Simulation summary

detailed balance with unit sticking on RPBE//rev-vdW-DF2 predicts that Ir(CH2CHCHCH2)Cp adsorbed on Ir(211) (remark: the same calculation in rev-vdW-DF2 missed its lab check on binding energies) has a log10 of the desorption rate constant in s⁻¹ at 200 °C of -0.8, a log10 of the desorption rate constant in s⁻¹ at 300 °C of 2.6 and a log10 of the desorption rate constant in s⁻¹ at 400 °C of 5.0. detailed balance with unit sticking on RPBE//rev-vdW-DF2 gives SiBr3CH3 adsorbed on Mo/Si-terminated tetragonal MoSi2(110) (remark: the same calculation in rev-vdW-DF2 missed its lab check on binding energies) a log10 of the desorption rate constant in s⁻¹ at 200 °C of 10.1, a log10 of the desorption rate constant in s⁻¹ at 300 °C of 11.3 and a log10 of the desorption rate constant in s⁻¹ at 400 °C of 12.1. detailed balance with unit sticking on rev-vdW-DF2 gives Cl(ads) on Mo(111) (remark: this method missed its lab check on binding energies) a log10 of the desorption rate constant in s⁻¹ at 200 °C of -32.6, a log10 of the desorption rate constant in s⁻¹ at 300 °C of -24.5 and a log10 of the desorption rate constant in s⁻¹ at 400 °C of -18.8. detailed balance with unit sticking on optB88-vdW//rev-vdW-DF2 predicts that Ru(EtCp)2 adsorbed on Ru(10-11) (remark: the same calculation in rev-vdW-DF2 missed its lab check on binding energies) has a log10 of the desorption rate constant in s⁻¹ at 200 °C of 0.2, a log10 of the desorption rate constant in s⁻¹ at 300 °C of 3.3 and a log10 of the desorption rate constant in s⁻¹ at 400 °C of 5.4. detailed balance with unit sticking on r2SCAN+rVV10//rev-vdW-DF2 gives CH2CO adsorbate on CoSi2(111), Si-terminated (remark: the same calculation in rev-vdW-DF2 missed its lab check on binding energies) a log10 of the desorption rate constant in s⁻¹ at 200 °C of -2.5, a log10 of the desorption rate constant in s⁻¹ at 300 °C of 1.1 and a log10 of the desorption rate constant in s⁻¹ at 400 °C of 3.6. detailed balance with unit sticking on rev-vdW-DF2 gives Al/Ni-terminated NiAl(110) with adsorbed Al(C2H5)3 (remark: this method missed its lab check on binding energies) a log10 of the desorption rate constant in s⁻¹ at 200 °C of 6.4, a log10 of the desorption rate constant in s⁻¹ at 300 °C of 8.5 and a log10 of the desorption rate constant in s⁻¹ at 400 °C of 9.9. detailed balance with unit sticking on r2SCAN+rVV10//rev-vdW-DF2 predicts that Si-terminated PtSi(011) slab (axes b < a < c) carrying adsorbed PtF3 (remark: the same calculation in rev-vdW-DF2 missed its lab check on binding energies; some starts fell apart, so it may be short-lived) has a log10 of the desorption rate constant in s⁻¹ at 200 °C of -42.7, a log10 of the desorption rate constant in s⁻¹ at 300 °C of -32.2 and a log10 of the desorption rate constant in s⁻¹ at 400 °C of -24.8. detailed balance with unit sticking on rev-vdW-DF2 predicts that SiCl2 adsorbed on Rh(211) (remark: this method missed its lab check on binding energies; some starts fell apart, so it may be short-lived) has a log10 of the desorption rate constant in s⁻¹ at 200 °C of -23.4, a log10 of the desorption rate constant in s⁻¹ at 300 °C of -16.4 and a log10 of the desorption rate constant in s⁻¹ at 400 °C of -11.5.